Calculated properties

Pb4CdS3Se2 [I4/mmm] | DFT (PBEsol) | elastic constant C44 13.93 GPa | median energy of the optical transitions 2.660 eV | Poisson's ratio (Hill average) 0.282 | longitudinal speed of sound in a polycrystal 3.404 km/s | transverse speed of sound in a polycrystal 1.875 km/s | elastic Debye temperature 210.3 K